Computed values

Task: estimate the r²SCAN result for an O atom (neighbours Ga at 1.86 Å (which has 4 O), In at 2.10 Å (4 O), In at 2.12 Å (5 O); 2.66 Å from the defect) at an O vacancy holding one H (charge 0; as H on metal; the missing O was bonded to 1 In, 1 Ga and 1 Zn; nearest metals Ga at 1.7 Å, Zn at 2.2 Å, In at 2.3 Å, Ga at 2.8 Å and Ga at 3.3 Å) in low-density a-InGaZnO4 model with ρ = 5.53 g·cm⁻³ (remark: a learned potential made the glass; it may ionize in a larger cell; this form is never the stable one in HSE06).
Answer: net s spin on the atom (in its PAW sphere) 0.009 electrons and net p spin on the atom (in its PAW sphere) 0.056 electrons